Simulation summary

formula & space group & method & lattice thermal conductivity estimated with the Slack equation at 300 K [W/m-K] \\
\hline
SrZrSiO₅ & C2/c & Slack's formula on r2SCAN's elastic constants & 5.0 \\
barium zinc arsenide (BaZnAs₂) & Imm2 & Slack's formula on r2SCAN's elastic constants & 5.5 \\
potassium indium telluride (KInTe₂) & I4/mcm & Slack's formula on r2SCAN+rVV10's elastic constants & 2.1 \\
calcium beryllium nitride (CaBe₂N₂) & I4/mmm & Slack's formula on r2SCAN's elastic constants & 23.9 \\